DFT results

Formula & Space group & System & Method & Remark & Result \\
\hline
wurtzite gallium nitride & - & bismuth substitutional on gallium (Bi_Ga), charge-neutral & r²SCAN + T-matrix & not checked against measurements & lowest-lying phonon scattering resonance frequency, phase-shift derived, sharp or broad 2.1 THz \\
Si(001)-2×1 without spectator adsorbates & - & band of the Sn-H stretch of SnH bonded to three Si (one mode per cell) at the reacting site before the step H* + H* → H2(g) (at the two atoms of one dimer (Si-H and Sn-H)), simulation cell of 2.4 nm² & DFT (PBEsol) & not checked against measurements; rough, from few k-points & integrated IR absorption intensity per cell, summed over both in-plane polarisations 89 km/mol \\
amorphous In-Ga oxide (In:Ga = 1:2) & - & O atom (bonded to 1 In and 2 Ga; 2.96 Å from the defect) at an O vacancy holding one H (charge -1; as H on metal; the missing O was bonded to 3 Ga; nearest metals Ga at 1.6 Å, Ga at 2.1 Å, Ga at 2.9 Å, In at 3.1 Å and In at 3.4 Å) & HSE06 on r²SCAN geometries & such values missed their lab check; a learned potential made the glass; metals trap two of the electrons, and in HSE06 such forms are almost never as stable as charge +1; includes a lasting rearrangement of the glass; the sign means little, as η is near 1 & ¹⁷O quadrupole coupling constant (C_Q) 3.60 MHz \\
a 5-atom Bi cluster on bare InP(110) & - & lowest form found, unreacted with the surface & r²SCAN+rVV10 & this method missed its lab check; may include a change of the surface itself & energy gain per atom on clustering of isolated adatoms (positive if clustering is favourable) 0.67 eV; binding energy of one atom to the rest of the adsorbed cluster, relative to an isolated adatom (positive if bound) 0.41 eV; per-atom atomization energy of the supported cluster, to free atoms and the bare surface 2.53 eV; energy required to break up into separate 3- and 2-atom clusters on the surface 1.39 eV \\
α-cristobalite SiO2(101) surface with 4.9 single silanol groups per nm² & - & band of the bend of OH bonded to Si (the higher in wavenumber of 2 such; one mode per cell) at the reacting site after the step O-HfBr3* + H2O → O-HfBr2(OH)* + HBr (earlier: HfBr4 binds at O-H and loses Br as HBr), simulation cell of 1.6 nm² & DFT (PBEsol) & not checked against measurements; the product may have lower forms; rough, from few k-points & integrated IR absorption intensity per cell, summed over both in-plane polarisations 82 km/mol \\
anatase titanium dioxide & - & titanium vacancy (V_Ti), spin-polarized, total moment 2 μB at charge state 0 and 1 μB at charge state -1, not the lowest-energy structure but a metastable one at charge state 0 & DD-r²SCAN & one charge is never the lowest (negative U); such values missed their lab check & E(q = -1, R_eq of q = 0) − E(q = -1, R_eq of q = -1) 2.07 eV \\
clean MgO(100) surface & - & one impact of a neutral 15 eV Ar atom, θ = 0°, impact point 0.1 Å from the topmost atom, O, trajectory 0.09 Å from top-level O and 0.10 Å from Mg lying 2.1 Å beneath the top, T = 0 K & r²SCAN molecular dynamics & one trajectory, not a mean & Ar projectile depth at deepest penetration (from the topmost host atom, positive downward) -1.00 angstrom; r_min(projectile–Mg) over the trajectory 2.32 angstrom; r_min(projectile–O) over the trajectory 1.80 angstrom \\
hydroxylated monoclinic (-111) HfO2 with surface densities of 2.3 × 10¹⁴ cm⁻² terminal OH, 2.3 × 10¹⁴ cm⁻² bridging OH and 2.3 × 10¹⁴ cm⁻² H2O & - & Xe atom (no bond to the surface) of reacted XeF2 (split into Xe (with no bond to the surface) and 2 × F (on Hf)), θ = 0.76 nm⁻² & HSE06 ΔSCF on r²SCAN+rVV10 geometries & its lab check passed, but had no case like this; other products may be lower & Xe 3d5/2 core ionization energy (relative to the vacuum level of the surface with no adsorbate, calibrated using one experimental peak) 675.57 eV \\
a Ga vacancy with added 3 H near the interface of amorphous SiO2 on amorphous InGaZnO4 & - & 2.6 Å into the amorphous InGaZnO4 from interface 1 & HSE06 hybrid DFT & one site in one model; one charge is only metastable; the glass itself may hold the carrier; includes a wider rearrangement of the stack; this method missed its lab check & (+1/0) charge transition level above the a-InGaZnO4 VBM -0.31 eV \\
Si3Ge (space group P-4m2) in which Al replaces 0.521% of the Si atoms (1.9×10²⁰ cm⁻³) & - & ordered-alloy crystal, periodically repeated neutral dopant, C2v site next to 2 Si and 2 Ge, fixed undoped r2SCAN cell, no spin–orbit coupling & r2SCAN meta-GGA & not checked against measurements; another form is close in energy, and other methods may prefer it & doped-to-undoped band velocity ratio at the Fermi surface, corrected for supercell band folding 0.98; band-unfolding weight on the Fermi surface 82 %; Al character of the band at the Fermi surface 1.5 %; contribution of the replaced host atom to the band at the Fermi surface before doping 0.3 % \\
zinc-blende gallium arsenide & F-43m, No. 216 & iridium substitutional on gallium (Ir_Ga), M_tot = 2 μ_B at q = 0, M_tot = 3 μ_B at q = -1 & DD-r²SCAN & the spin is unsure & (-1/0) charge transition level above the VBM 0.84 eV; (-1/0) charge transition level below the CBM 0.51 eV \\
reaction Al(dmap)I* → Al(dmap)* + I* on Al-terminated Ni2Al3(10-11) & - & dmap: 1-dimethylamino-2-propoxide & RPBE//rev-vdW-DF2 & - & transition-state energy relative to the adsorbed reactant 0.26 eV \\